MgHg4Se2Te3 (R3m); MACE-MPA-0 (machine-learned potential); compression modulus: 37 GPa
Hg2Cd2S3Se (P4/mmm); MACE-MPA-0 (machine-learned potential); compression modulus: 65 GPa
BaPtSn (P213); PET-OMat-S (machine-learned potential); compression modulus: 53 GPa
W2AlC (P63/mmc); PBEsol; compression modulus: 221 GPa
Ga3Al3P4Sb2 (P3m1); r2SCAN; compression modulus: 72 GPa
Cr4Ga (I4/m); PBEsol; compression modulus: 244 GPa
CrMnAs2 (Pmn21); PBEsol; compression modulus: 155 GPa
Zr3CuAs (Cmcm); PET-MAD-S 1.6 (machine-learned potential); compression modulus: 105 GPa
Ta5CrMn6 (Immm); MACE-MPA-0 (machine-learned potential); compression modulus: 247 GPa
Ni5CuSi4 (P4/mmm); MACE-MPA-0 (machine-learned potential); compression modulus: 169 GPa
LaZnGe (P63/mmc); PBEsol; compression modulus: 80 GPa
Sc2RuAu (Fm-3m); PBEsol; compression modulus: 140 GPa
Pd2Ge (P4/nmm); PET-MAD-S 1.6 (machine-learned potential); compression modulus: 154 GPa
YTiNi (Pnma), on the lattice of ScTiNi; PBEsol; compression modulus: 147 GPa
simple cubic Sb; MACE-MPA-0 (machine-learned potential); compression modulus: 47 GPa [experiment: Sb (trigonal, R-3m): bulk modulus = 38.7 GPa (single crystal, 298 K, Reuss value from single-crystal elastic constants)]
Cs2LiInCl6 (Fm-3m); HSE06; compression modulus: 21 GPa